Simulation summary

Q: What does r2SCAN meta-GGA give for C at the Σ17 (530)[001] symmetric tilt grain boundary in bcc Mo (interstitial, 1.15 solute atoms per nm²)?
A: The shortest C-Mo contact is 2.15 Å, the Bader charge of the C solute is -1.48 e and the solute-induced expansion normal to the boundary (relative to the clean boundary) is 0.03 Å.